First-principles data

| Compound | Symmetry | Method | Result | experimental value |
|---|---|---|---|---|
| Hf$_{5}$Al$_{2}$N$_{3}$ | R$\bar{3}$m, No. 166 | r²SCAN | density 11.09 g/cm³; energy above competing phases 33 meV/atom; cohesive energy 6.65 eV/atom; states at Fermi level 0.34 per eV per atom | - |
| ZnMg$_{2}$Te$_{3}$ | Cc, No. 9 | r2SCAN+rVV10 | density 4.35 g/cm³; energy above competing phases 14 meV/atom; cohesive energy 2.99 eV/atom | - |
| Co$_{2}$Pr$_{5}$B$_{6}$ | R$\bar{3}$m, No. 166 | r²SCAN | density 6.80 g/cm³; energy above competing phases 12 meV/atom; states at Fermi level 0.28 per eV per atom | - |
| α-V$_{4}$As$_{3}$ | - | r²SCAN | density 6.62 g/cm³; energy above competing phases 23 meV/atom; cohesive energy 4.51 eV/atom; states at Fermi level 0.51 per eV per atom | - |
| SrTi(BO3)2 | R-3 | r2SCAN+rVV10 | density 3.77 g/cm³; energy above competing phases 25 meV/atom; cohesive energy 6.75 eV/atom | - |
| Al$_{2}$Si$_{2}$O$_{7}$ | C2/c, No. 15 | r2SCAN+rVV10 | density 3.22 g/cm³; energy above competing phases 13 meV/atom; cohesive energy 6.56 eV/atom | Al2Si2O7 (metakaolinite): density = 2.6 g/cm³ (298 K) |
| GeSbS | P-1 | r2SCAN+rVV10 | density 4.60 g/cm³; energy above competing phases 79 meV/atom; cohesive energy 3.43 eV/atom | - |
| K2Mg3SiP4 | Ibam | r²SCAN | density 2.07 g/cm³; energy above competing phases 8 meV/atom; cohesive energy 3.22 eV/atom | - |
| LiTi4N5 | I4/m | r²SCAN | density 4.83 g/cm³; energy above competing phases -1 meV/atom; cohesive energy 6.22 eV/atom; states at Fermi level 0.26 per eV per atom | - |
| Zn$_{2}$MoHf$_{3}$ | P$\bar{3}$m1, No. 164 | r²SCAN | density 11.73 g/cm³; energy above competing phases 12 meV/atom; cohesive energy 4.82 eV/atom; states at Fermi level 0.72 per eV per atom | - |
| Zr$_{3}$Lu$_{4}$O$_{12}$ | P$\bar{1}$, No. 2 | r²SCAN | density 8.00 g/cm³; energy above competing phases -18 meV/atom; cohesive energy 7.43 eV/atom | - |
| CuCsSe$_{2}$ | Pmmm, No. 47 | r²SCAN | density 4.63 g/cm³; energy above competing phases 55 meV/atom; cohesive energy 3.09 eV/atom; states at Fermi level 0.23 per eV per atom | - |
| AuPt | R$\bar{3}$m, No. 166 | r2SCAN+rVV10 | density 20.25 g/cm³; energy above competing phases 23 meV/atom; cohesive energy 4.94 eV/atom; states at Fermi level 0.47 per eV per atom | - |
| FeMg$_{14}$CaO$_{16}$ | Pmmm, No. 47 | r2SCAN+U | density 3.70 g/cm³; energy above competing phases 42 meV/atom | - |
| wurtzite MgSe | P63mc | r²SCAN | density 3.27 g/cm³; energy above competing phases -730 meV/atom; cohesive energy 3.60 eV/atom | MgSe (phase not stated): density = 4.21 g/cm³, cohesive energy = 662 kJ/mol (heats of formation) |
| Sr7In3O2 | Cmmm | GGA-PBEsol | density 4.96 g/cm³; energy above competing phases 0 meV/atom; states at Fermi level 0.43 per eV per atom | - |